Calculated properties

## low-density a-InGaZnO<sub>4</sub> (ρ = 4.75 g/cm³), O atom (bonded to 2 In and 1 Zn at 1.90 to 2.09 Å), pristine, quenched model 7
r2SCAN results
remark: such values missed their lab check; a learned potential made the glass
¹⁷O quadrupole coupling constant (C_Q): 4.85 MHz
EFG asymmetry parameter η: 0.04